Simulation summary

Calculations on AsH<sub>3</sub> adsorbed on a bare AlN(10-10) slab (not dissociated, surface concentration 1.08E14 cm-2) with r2SCAN+rVV10 (remark: at best metastable, as a reacted form is lower in r2SCAN+rVV10) yield a closest bonding distance of adsorbate As to surface Al of 2.61 angstrom and a largest change in As-H bond length on adsorption of -0.020 angstrom.